DFT results

crystal & space group & method & result \\
\hline
trigonal TlAsTeO₆ & P312, #149 & DFT-r2SCAN & volumetric mass density 5.99 g cm⁻³; cohesive energy 3.84 eV per atom \\
tetragonal magnesium iron phosphide MgFeP & P4/nmm, #129 & r2SCAN+rVV10 & volumetric mass density 4.20 g cm⁻³; cohesive energy 3.96 eV per atom; density of states at the Fermi level 0.035 per eV per atom \\
U2TaWN6 & P-1 & DFT-r2SCAN & volumetric mass density 12.87 g cm⁻³; cohesive energy 6.85 eV per atom; density of states at the Fermi level 0.229 per eV per atom \\
orthorhombic lanthanum cobalt hydride LaCoH₃ & Cmcm, #63 & DFT-PBEsol & volumetric mass density 6.31 g cm⁻³; density of states at the Fermi level 0.04 per eV per atom \\